| formula | space group | case | functional | remark | result |
|---|---|---|---|---|---|
| α-quartz SiO2 | P3221 | P on O's site, charge 0, C1 symmetry, atom: the defect's P, with 2 Si as neighbours | PBEsol at r²SCAN's lattice | - | Einstein frequency along the stiffest axis (all other atoms fixed) 428 cm^-1 |
| freestanding (001)-oriented monoclinic HfO₂ (P21/c) thin film with a thickness of 6 cation layers | - | with 4 H2O taken up on each face per 26 Å² cell | one-shot HSE06 on r²SCAN+rVV10 orbitals and geometries | not checked against measurements; some molecules are loosely bound and turn easily; sensitive to the arrangement of H | ionization energy shift with respect to the bare film (referenced to the bulk band edge, average of both faces) -1.05 eV |